Crystal & Space group & lab value & Theory & Result \\
\hline
MnCo & Pnma & - & MACE-MPA-0 (machine-learned potential) & bulk modulus K 133 GPa \\
NiCu4 & I4/mmm & - & r²SCAN & a-axis lattice constant 2.514 Å; length of lattice vector c 17.76 Å; mass per unit volume 9.255 g/cm3; avg. NN distance r_NN 2.496 Å \\
niobium diphosphide (NbP2) & C2/m & density = 5.392 g/cm³ (X-ray) & r²SCAN & a-axis lattice constant 8.871 Å; b 3.294 Å; length of lattice vector c 7.558 Å; mass per unit volume 5.326 g/cm3; avg. NN distance r_NN 2.462 Å; lattice parameter β (conventional cell) 119.0 ° \\
germanium (Ge) & P6_3/mmc & Ge (diamond cubic, Fd-3m): density = 5.36 g/cm³ & r²SCAN & mass per unit volume 6.392 g/cm3; avg. NN distance r_NN 2.956 Å; a-axis lattice constant 2.956 Å; length of lattice vector c 9.972 Å; average nearest-neighbor distance at the 12-coordinate Ge site 2.989 Å \\